DFT results

Compound & Space group & Functional & Result \\
\hline
Mn3CrSe6 & R-3 & r2SCAN + SOC & orbital moments (spins along c, Cr) -0.010 μB; orbital moments (spins along c, Se) 0.016 μB; orbital moments (spins along a, Cr) -0.001 μB; orbital moments (spins along a, Se) 0.017 μB \\
manganese aluminium boride & P4/mbm, no. 127 & r2SCAN + SOC & orbital moments (spins along c, Mn) -0.003 μB; orbital moments (spins along a, Mn) 0.005 μB \\
NbMnB$_{2}$ & Pnma, no. 62 & r2SCAN + SOC & orbital moments (spins along a, Mn) 0.012 μB; orbital moments (spins along c, Nb) -0.012 μB; orbital moments (spins along c, Mn) 0.017 μB \\
La2ZnMnO6 & C2/m & r2SCAN + SOC & orbital moments (spins along [−0.61 1 −0.58], Mn) -0.014 μB; orbital moments (spins along [0.82 1 0.66], Mn) -0.014 μB \\
FeAu$_{5}$ & C2/m, no. 12 & r2SCAN + SOC & orbital moments (spins along [1 0.09 −0.33], Fe) 0.001 μB; orbital moments (spins along [0.14 1 0.48], Fe) 0.003 μB \\
MnNi$_{4}$Al & C2/m, no. 12 & r2SCAN + SOC & orbital moments (spins along b, Mn) 0.017 μB; orbital moments (spins along [1 0 0.13], Mn) 0.019 μB \\
WCoNi & Imm2 & r2SCAN + SOC & orbital moments (spins along [−0.71 1 0], W) -0.010 μB; orbital moments (spins along [−0.71 1 0], Co) 0.070 μB; orbital moments (spins along [−0.71 1 0], Ni) 0.034 μB \\
VPd$_{4}$Al & P4/mmm, no. 123 & r2SCAN + SOC & orbital moments (spins along b, V) 0.019 μB \\
Fe$_{6}$CoRh$_{5}$ & Immm, no. 71 & r2SCAN + SOC & orbital moments (spins along a, Co) 0.065 μB \\
TiMnGe & P$\bar{6}$2m, no. 189 & r2SCAN + SOC & orbital moments (spins along c, Ti) -0.015 μB; orbital moments (spins along c, Mn) 0.010 μB; orbital moments (spins along a, Ti) -0.016 μB; orbital moments (spins along a, Mn) 0.011 μB \\
ZrNi$_{2}$Rh & P4/mmm, no. 123 & r2SCAN + SOC & orbital moments (spins along a, Rh) 0.013 μB \\
BiMgIrO6 & P-31c & r2SCAN + SOC & orbital moments (spins along c, Ir) 0.012 μB; orbital moments (spins along c, O) 0.005 μB; orbital moments (spins along [1 −1 0], Ir) 0.044 μB; orbital moments (spins along [1 −1 0], O) 0.007 μB \\
Mn$_{2}$Co$_{3}$Zn$_{3}$ & Pmmm, no. 47 & r2SCAN + SOC & orbital moments (spins along a, Mn) 0.017 μB; orbital moments (spins along b, Mn) 0.014 μB \\
VFeRuIr & Pmmm, no. 47 & r2SCAN + SOC & orbital moments (spins along a, Fe) 0.041 μB \\
Mn$_{2}$Pd$_{3}$Cu$_{2}$ & C2/m, no. 12 & r2SCAN + SOC & orbital moments (spins along [−0.95 0 1], Mn) 0.013 μB; orbital moments (spins along [−0.95 0 1], Cu) 0.002 μB; orbital moments (spins along b, Mn) 0.013 μB \\
Mg2NbVO6 & R3 & r2SCAN + SOC & orbital moments (spins along [−0.18 −0.02 1], V) -0.029 μB; orbital moments (spins along [0.19 1 0], V) -0.037 μB \\